hexagonal K4LiTa3O10 in P63mc was studied in HISS, where its band gap calculated with HISS equals 4.63 eV and its offset of the lowest direct gap above the band gap calculated with HISS equals 0.00 eV.
Within HISS, monoclinic phosphoryl nitride (PON) in C2 is found to have a band gap calculated with HISS of 7.82 eV and an offset of the lowest direct gap above the band gap calculated with HISS of 0.25 eV.